Calculated properties

Calculations on GdNiSb2 (P4/nmm) with r2SCAN yield an interband contribution to ε2 at 3 eV of 11 and an interband contribution to ε2 at 5 eV of 8.7. Calculations on Ti4C2ON (P2/m, No. 10) with r2SCAN yield a real part of the relative permittivity at 633 nm of -2.0 and an imaginary part of the dielectric constant at a wavelength of 633 nm of 7.0. With r2SCAN, we obtain for BaCaRu2O8 (R-3, No. 148) an electron effective mass in the ab plane of 4.4 mₑ. Calculations on Sc6Pd5Ge (P2/m, No. 10) with r2SCAN yield a CIELAB lightness L* of 68, an a* of 11, a b* coordinate in CIELAB colour space of 17 and a chroma C* of 20. Calculations on AsP3 (Pm, No. 6) with r2SCAN+rVV10 yield a mean Bader basin volume V_Bader of As of 21.9 Å3 and a mean Bader basin volume V_Bader of P of 20.9 Å3. With r2SCAN, we obtain for SrAu3Ga (P63/mmc) an unscreened Drude ħω_p of 4.65 eV, an energy of the lowest plasmon mode of 10.99 eV, a −Re(ε)/Im(ε) at a wavelength of 633 nm of 0.36, a fraction of incident sunlight absorbed by an opaque specimen of 34 %, a visible light transmittance of a 10 nm film of 24 % and a hyperbolic window width of 0.00 eV. Calculations on Ag2PbAlF8 (P-1, No. 2) with r2SCAN shifted to the HSE06 gap yield a calculated absorption edge offset above Eg of 0.10 eV, an E_onset (direct absorption, α = 10/μm) of 0.83 eV, a linear absorption coefficient (direct transitions, 589 nm) of 2.1 per μm and a limiting efficiency of a 0.5-micrometre-thick solar cell based on the direct absorption spectrum of 16.9 %. With r2SCAN+rVV10, we obtain for CaN2I2 (C2/m) a me* (⊥ bc) of 0.54 mₑ, a b-axis electron effective mass of 0.77 mₑ and a me*[001] of 5.1 mₑ.